Computed values

We ran r2SCAN molecular dynamics on the recoil ejection of GeH2 from the surface of hydrogen-terminated Si0.5Ge0.5 (100)-(2×1) with singly capped dimer atoms, modified by adding 0.8 × 10¹⁴ cm⁻² of HF (kick along the outward normal to the group GeH2 as a whole, which has 1 Ge-Si and 1 Ge-Ge bonds to the surface and whose Ge lies 1.38 Å below the highest atom, 1.22 nm² cell at 0 K, one trajectory after a recoil of 5.391 eV) and found that its maximum atomic displacement in the slab as the GeH2 clears the surface is 0.41 Å.
We ran r2SCAN molecular dynamics on the recoil ejection of Cl from the surface of Si(111) surface capped with one H per outermost atom and then modified by adding HCl at an areal density of 2.6 nm⁻² (outermost Cl atom with 1 Cl-Si bond to the surface, 3.997 eV recoil along the outward surface normal, 1.15 nm² cell, 0 K, single trajectory) and found that its maximum atomic displacement in the slab as the Cl3Si clears the surface is 0.26 Å.
When the recoil ejection of O(CH3) from the surface of α-cristobalite SiO2(101) with 4.9 OCH3 per nm² (O(CH3) with 1 O-Si bond to the surface given 7.224 eV of translational energy straight out along the normal, its O starting 1.83 Å under the highest atom, single run in a 1.63 nm² cell at 0 K) is calculated with r2SCAN molecular dynamics, the maximum atomic displacement in the slab as the O(CH3) clears the surface is 0.65 Å.
When the recoil ejection of NH from the surface of β-Si3N4(0001) with 6.0 Cl and 6.0 NH per nm² (single trajectory, recoil energy 11.86 eV, whole NH group kicked along the outward surface normal, 2 N–Si bonds to the surface, group's N atom 1.88 Å below the topmost atom, 1.50 nm² cell, 0 K) is calculated with r2SCAN molecular dynamics, the maximum atomic displacement in the slab as the NH clears the surface is 1.03 Å.
We ran r2SCAN molecular dynamics on the recoil ejection of GeCl from the surface of Ge(100)-(2×1), with one Cl on each dimer atom (kick along the outward normal to the group GeCl as a whole, which has 3 Ge-Ge bonds to the surface and whose Ge lies 2.03 Å below the highest atom, 1.28 nm² cell at 0 K, one trajectory after a recoil of 6.496 eV) and found that its maximum atomic displacement in the slab as the GeCl clears the surface is 1.25 Å.
We ran r2SCAN molecular dynamics on the recoil ejection of TiF from the surface of (100)-oriented TiN with 5.6 × 10¹⁴ fluorine atoms/cm² added to its bare surface (single trajectory, recoil energy 8.993 eV, whole TiF group kicked along the outward surface normal, 5 Ti–N bonds to the surface, group's Ti atom 1.79 Å below the topmost atom, 0.71 nm² cell, 0 K) and found that its maximum atomic displacement in the slab as the TiF clears the surface is 0.32 Å.